DFT results

* (101) Pd2AgCu3 surface (P4/mmm), 8.5 Å film: DFT-PBEsol theoretical bandgap energy 0.00 eV
* H8Mn4P4SO19 (P1): vdW-DF-cx (remark: not the ground state) maximum atom-resolved spin moment 3.602 Bohr magnetons
* WCo3Al2 (P4/mmm): optPBE-vdW (remark: doubtful: it includes the strain energy of another functional's geometry) formation energy per atom -0.39 eV/atom
* AuSnBi (F-43m): PET-OMAD-S (machine-learned potential) formation energy per atom -0.07 eV/atom
* La8Te11S (C2): DFT-PBEsol hole effective mass mh* harmonically averaged over directions 0.617 m0, enthalpy of mixing ΔH_mix from the Fddd end members La2Te3 and La2S3 8.259 meV atom⁻¹
* Ca3PdCu (P2_1/m): HSE12s+SOC theoretical bandgap energy 0.00 eV
* Sc2InF7 (Cmmm), neutral Vac_F center (site 2 of 3), 30-atom cell: DFT-r2SCAN total spin moment per cell 1 Bohr magnetons, maximum atom-resolved spin moment 0.098 Bohr magnetons
* YB4 (P4/mbm), Ga substituting for B (site 1 of 3), 1 in 32: DFT-r2SCAN a 7.149 Å, c 4.130 Å, ⟨d⟩ from the doped site to its 5 NNs 1.967 Å, ΔV_atom/V_atom 4.113 %
* Y6FeSb2 (P-62m), Sn_Sb center, 25% Sn: HISS density of states within about 0.4 eV of the Fermi energy 0.401 states/eV per atom, spin polarisation near the Fermi level 12.90 %, total spin moment per cell 4.631 Bohr magnetons, maximum atom-resolved spin moment 2.743 Bohr magnetons
* SrPtAgGa2 (Cmme), Au_Ag center, 1 in 6: DFT-PBEsol density of states within about 0.4 eV of the Fermi energy 0.517 states/eV per atom
* Sb2AsS2 (C2/m), Al_S center (3-fold site), 8.33% Al: rVV10 a 11.18 Å, unit-cell edge length b 4.064 Å, c 12.70 Å, ⟨d⟩ from the doped site to its 3 NNs 2.796 Å, ΔV_atom/V_atom 0.639 %
* SbSeCl (P6_3mc), ultrathin sheet, 1 layer: GAM theoretical bandgap energy 1.42 eV
* In8TeS2Se5 (Pm), ultrathin sheet, 2 layers: HSE06+D3 theoretical bandgap energy 1.83 eV
* ZrTi3V2Si6 (Pm), neutral Zr_V center (next to 8 Si, 2 Ti and 2 V), 24-atom cell, from the pure elements: r2SCAN+SOC (remark: doubtful: it includes the strain energy of another functional's geometry) formation energy 0.37 eV
* Sn2Te3 (R-3m): DFT-HSE06 theoretical bandgap energy 0.00 eV
* BeZn3Te3S (R3m): DFT-r2SCAN formation energy per atom -0.61 eV/atom
* BaLa5S8 (I-4), neutral La vacancy (site 1 of 2), 28-atom cell, from the pure elements: DFT-r2SCAN (remark: doubtful: the cell, or its vacuum, may be too small for this result) formation energy 4.49 eV
* Y2Ni4GeSb3 (P-4m2), As_Sb center (4-fold site), 1 in 12: PET-MAD-S 1.6 (machine-learned potential) ΔE_sub -0.67 eV
* Ca2GeSiN4 (I-4), B_Si center, 1 in 4: DFT-r2SCAN a 5.311 Å, c 6.998 Å, ⟨d⟩ from the doped site to its 4 NNs 1.622 Å, ΔV_atom/V_atom -1.976 %
* (11-20) GaB3N3P surface (P3m1), 7.2 Å film: WC theoretical Eg (direct) 0.988 eV
* NiSeS (R-3m), sheet, 2 layers: DFT (LDA) density of states within about 0.2 eV of the Fermi energy 0.484 states/eV per atom
* Ru2Co3Ni5 (P3m1), Ir_Co center (site 2 of 3), 8.33% Ir: DFT-r2SCAN density of states within about 0.4 eV of the Fermi energy 1.120 states/eV per atom, spin polarisation near the Fermi level -38.02 %, total spin moment per cell 32.69 Bohr magnetons, maximum atom-resolved spin moment 1.964 Bohr magnetons
* CuZnF5 (C2/c), O_F center (site 1 of 3), 1 in 20: DFT-HSE06 (remark: not the ground state) ΔE_sub 2.82 eV
* Ta3V2C5, (100) film, about 9 Å thick ({211} on the underlying cubic axes), with Nb for the outermost Ta: DFT-PBEsol work function Φ 4.05 eV
* CaMgSb (I4/mmm), (100) surface, 8.8 Å film: DFT-r2SCAN CBM depth below vacuum 3.64 eV
* Ti3Te2 (I4/mmm), neutral Vac_Te center, 45-atom cell: HSE06+D3(BJ) density of states within about 0.4 eV of the Fermi energy 0.559 states/eV per atom
* Sn3Pt2S10 (C2/m): r2SCAN+D3(BJ) theoretical Eg (direct) 1.796 eV
* Nb2WMoSe8 (P-6m2): DFT-r2SCAN density of states within about 0.4 eV of the Fermi energy 0.393 states/eV per atom
* MgZnTe2, (110) film, about 11 Å thick: DFT-HSE06 theoretical Eg (direct) 2.988 eV
* Mg3Ag2Ga9 (Immm), Li_Ag center, 25% Li: DFT-r2SCAN a 4.262 Å, unit-cell edge length b 9.646 Å, c 12.17 Å, ⟨d⟩ from the doped site to its 11 NNs 2.816 Å, ΔV_atom/V_atom -0.861 %
* (11-20) Zr2TaSiC4 surface (P3m1), 6.8 Å film: DFT-HSE06 (remark: doubtful: it includes the strain energy of another functional's geometry) E_surf 1.56 J/m2
* (110) Sr2Sn2Bi surface (Cmmm), 8.7 Å film: DFT-r2SCAN density of states within about 0.2 eV of the Fermi energy 0.551 states/eV per atom